Ti₃RuZn₂ (P4/mmm) | r²SCAN-L | density of states N(E) averaged over approximately EF ± 0.2 eV 0.448 states/eV per atom
Ti₂NbSi₆ (001) (C222), 6.6 Å film | LDA | density of states N(E) averaged over approximately EF ± 0.2 eV 1.000 states/eV per atom
ScNiP (Pnma), (100) surface, 12.5 Å film | OFR2 | density of states N(E) averaged over approximately EF ± 0.2 eV 0.477 states/eV per atom
Ta₂RuAl₃ (101̄0) (P6₃/mmc), 8.8 Å film | r²SCAN+SOC | density of states N(E) averaged over approximately EF ± 0.2 eV 0.582 states/eV per atom
PdNi3In6 (P3m1) | HSE06 | density of states N(E) averaged over approximately EF ± 0.2 eV 0.264 states/eV per atom
MnCu₄In (101̄0) (P6₃mc), 12.7 Å film | optPBE-vdW | density of states N(E) averaged over approximately EF ± 0.2 eV 0.413 states/eV per atom | spin polarization around the Fermi energy -15.21 % | maximum local spin moment 3.849 Bohr magnetons
BaNi3P2 (C2/m), (100) surface, 13.2 Å film | PBEsol | density of states N(E) averaged over approximately EF ± 0.2 eV 0.697 states/eV per atom
Pt₂PdTe₆ (112̄0) (P3̄1m), 10.5 Å film | r2SCAN | density of states N(E) averaged over approximately EF ± 0.2 eV 0.458 states/eV per atom
ScGeO, (100) film, about 7 Å thick (on the ordered crystal's own axes), with La for the outermost Sc | HISS (remark: doubtful) | density of states N(E) averaged over approximately EF ± 0.2 eV 0.233 states/eV per atom
La₂PtSn₂ (C2/m) | PBEsol | density of states N(E) averaged over approximately EF ± 0.2 eV 0.639 states/eV per atom | GH 34.55 GPa | E_VRH 90.40 GPa | isotropic Poisson ratio (VRH) 0.308 | longitudinal sound speed in the polycrystalline material 3.740 km s⁻¹ | transverse wave speed cT in a polycrystalline solid 1.969 km s⁻¹
Ca₂CuAl₃ (101̄0) (P6₃/mmc), 14.5 Å film | SCAN+rVV10 | density of states N(E) averaged over approximately EF ± 0.2 eV 0.455 states/eV per atom
HfRhPdSn (110) (F4̄3m), 4.6 Å film | HSE03 | density of states N(E) averaged over approximately EF ± 0.2 eV 0.592 states/eV per atom